Calculated properties

rigid-ion Morse (force field) gives BaSr2TiSn2O9 (space group P-3m1) (remark: doubtful: the cell and its end members may not have kept one structure) an enthalpy of mixing ΔH$_{mix}$ from the P-3m1 end members BaSr$_2$Ti$_3$O$_9$ and BaSr$_2$Sn$_3$O$_9$ of -1.902 meV atom⁻¹.